[r2SCAN] Hf3ZrO8 [I-42m, #121]: distance to the next valence band = 0.00 eV
[r2SCAN] K2CaP4O12 [I-4]: distance to the next valence band = 0.01 eV
[r2SCAN+rVV10] Cs3PbCd2Br9 [P-3m1, #164]: distance to the next valence band = 0.86 eV
[r2SCAN] BaSeO3 [Pnma]: distance to the next valence band = 0.00 eV
[r2SCAN+rVV10] C12H15N3O4 [P1]: distance to the next valence band = 0.15 eV
[r2SCAN] Rb2LiYF6 [Fm-3m, #225]: distance to the next valence band = 0.00 eV
[r2SCAN] chalcopyrite MgSnP2: distance to the next valence band = 0.01 eV
[r2SCAN+rVV10] CsNaB2Br8 [P-3]: distance to the next valence band = 0.00 eV
[r2SCAN] CaCeN2 [I41/amd, #141]: distance to the next valence band = 0.00 eV
[r2SCAN] RaPtTeO6 [P312, #149]: distance to the next valence band = 0.07 eV
[r2SCAN+rVV10] TlCaSeBr [R3m, #160]: distance to the next valence band = 0.49 eV
[r2SCAN+rVV10] BaLaS2F [P4/nmm, #129]: distance to the next valence band = 0.00 eV
[r2SCAN+rVV10] Rb2AgBiCl6 [I4/m, #87]: distance to the next valence band = 0.63 eV
[r2SCAN+rVV10] C5H3NO5 [C2/c, #15]: distance to the next valence band = 0.00 eV
[r2SCAN+rVV10] BaGeSiS4 [P21/m, #11]: distance to the next valence band = 0.07 eV
[r2SCAN] CaYPS [R3m, #160]: distance to the next valence band = 0.00 eV
[r2SCAN+rVV10] CsK2Au3Bi2 [R-3m, #166]: distance to the next valence band = 0.22 eV
[r2SCAN+rVV10] K2MgSnPo4 [I-42m, #121]: distance to the next valence band = 0.00 eV
[r2SCAN+rVV10] C3H6N8O3 [P21/c, #14]: distance to the next valence band = 0.00 eV
[r2SCAN+rVV10] Na2PmYTe4 [P2/m, #10]: distance to the next valence band = 0.00 eV
[r2SCAN+rVV10] TlAg2RhBr6 [R-3, #148]: distance to the next valence band = 0.05 eV
[r2SCAN+rVV10] C12H14O2 [P-1, #2]: distance to the next valence band = 0.06 eV
[r2SCAN+rVV10] C14H17ClN2 [P-1, #2]: distance to the next valence band = 0.03 eV
[r2SCAN+rVV10] CsAs2Se4 [P-1]: distance to the next valence band = 0.23 eV